LiRh3Cu4In8 (Pm-3m) by DFT-r2SCAN => mass density 9.31 g cm⁻³, E_compound − E_competing phases 117 meV per atom, crystal binding energy relative to isolated atoms 3.49 eV/atom, N(EF) 0.30 per eV per atom
RbNa6Zn8InF24 (R3) by r2SCAN+rVV10 => net spin moment 0.0 μB/atom
perovskite CaHfO3(001) by DFT-r2SCAN => ionization potential 6.1 eV
Ti5C4N(10-110) (R-3m) by DFT-r2SCAN => r2SCAN molecular adsorption energy of N2 -0.27 eV
Cs2CaH4 (I4/mmm) by an estimate of Ce³⁺'s light (r2SCAN+U ΔSCF and a learned potential's force constants, scaled to measurement) => estimated Ce³⁺ 5d→4f emission energy 1.98 eV
In16Ga3Sb25 (P3m1), treated as non-magnetic by r2SCAN+rVV10 => V/N 33 A^3/atom
2H-VTe2 (P63/mmc) by r2SCAN+rVV10 => net spin moment 0.0 μB/atom
Ba2Gd2Co6Si6I (I4/mmm) by DFT-r2SCAN => largest atomic magnetic moment 7.11 μ_B, magnetization 0.00 T, magnitude of the spin polarisation of the Fermi-level density of states 0.00 %, min(E_non-FM) − EFM -25 meV per magnetic atom
Ca7Mn8SbTe8O48 (P1) by r2SCAN+U => V/N 12 A^3/atom
ScCuGe (P-62m) by DFT-HSE06 => mass density 6.14 g cm⁻³, E_compound − E_competing phases -78 meV per atom
Y6TiV5O24 (I-4m2) by r2SCAN+U => V/N 13 A^3/atom
Ti2CSb2 (P-3m1) by DFT-r2SCAN => net spin moment 0.0 μB/atom
Cu6PtO8 (P2/m) by DFT-HSE06 => calculated bandgap 0.0 eV
ordered Ba0.5Sr0.5O2 (C2/m) by DFT-r2SCAN => V/N 16 A^3/atom
Be2GaPN4 (I-4) by DFT-r2SCAN => V/N 9 A^3/atom
Cu3O2(O2) (P-1) by r2SCAN+U+rVV10 => net spin moment 0.0 μB/atom